DFT results

compound	symmetry	case	functional	result
Cd2UO5	C2/c	holes	HSE06+SOC	maximum power factor per unit relaxation time (PF/τ) at 300 K 8.3 ×10¹⁰ W/(m K² s); maximum power factor per unit relaxation time (PF/τ) at 600 K 9.2 ×10¹⁰ W/(m K² s); maximum power factor per unit relaxation time (PF/τ) at 900 K 9.8 ×10¹⁰ W/(m K² s)
BiGaTeO6	P312	holes	HSE06+SOC	peak thermoelectric power factor per relaxation time at 600 K for a thermopower magnitude of 100 μV/K or more 21 ×10¹⁰ W/(m K² s)
B₂MgO₆Sr₂	R3̄m	hole transport	HSE06+SOC	maximum power factor per unit relaxation time (PF/τ) at 300 K 6.4 ×10¹⁰ W/(m K² s); maximum power factor per unit relaxation time (PF/τ) at 600 K 17 ×10¹⁰ W/(m K² s); maximum power factor per unit relaxation time (PF/τ) at 900 K 29 ×10¹⁰ W/(m K² s)
LaLuO₃	R3̄c	hole transport	r²SCAN+SOC	maximum power factor per unit relaxation time (PF/τ) at 300 K 16 ×10¹⁰ W/(m K² s); maximum power factor per unit relaxation time (PF/τ) at 600 K 29 ×10¹⁰ W/(m K² s); maximum power factor per unit relaxation time (PF/τ) at 900 K 34 ×10¹⁰ W/(m K² s)
Mg₂O₃Zn	P3̄m1	conduction electrons	HSE06+SOC	maximum power factor per unit relaxation time (PF/τ) at 300 K 2.4 ×10¹⁰ W/(m K² s); maximum power factor per unit relaxation time (PF/τ) at 600 K 6.6 ×10¹⁰ W/(m K² s); maximum power factor per unit relaxation time (PF/τ) at 900 K 12 ×10¹⁰ W/(m K² s)
CClLa₂N₃	Cmmm	hole transport	HSE06+SOC	maximum power factor per unit relaxation time (PF/τ) at 300 K 7.5 ×10¹⁰ W/(m K² s); maximum power factor per unit relaxation time (PF/τ) at 600 K 15 ×10¹⁰ W/(m K² s); maximum power factor per unit relaxation time (PF/τ) at 900 K 19 ×10¹⁰ W/(m K² s)
HfS₅Sr₂Zn	Cmc2₁	hole transport	HSE06+SOC	maximum power factor per unit relaxation time (PF/τ) at 300 K 6.5 ×10¹⁰ W/(m K² s); maximum power factor per unit relaxation time (PF/τ) at 600 K 15 ×10¹⁰ W/(m K² s); maximum power factor per unit relaxation time (PF/τ) at 900 K 23 ×10¹⁰ W/(m K² s)
As₂BK₃	C2/c	hole transport	HSE06+SOC	maximum power factor per unit relaxation time (PF/τ) at 300 K 5.2 ×10¹⁰ W/(m K² s); maximum power factor per unit relaxation time (PF/τ) at 600 K 14 ×10¹⁰ W/(m K² s); maximum power factor per unit relaxation time (PF/τ) at 900 K 22 ×10¹⁰ W/(m K² s)